Computed values

Si vacancy near the interface of nitrided SiO2 on 4H-SiC(11-20), 2.2 Å from interface 1, 4H-SiC side
functional: HISS
remark: one site in one model; a metastable level in HSE06; the defect moves or rebonds away from this site; includes a wider rearrangement of the stack; a broken-symmetry spin state; the same calculation in HSE06 missed its lab check
transition level above valence band of 4H-SiC (0/-1): 2.56 eV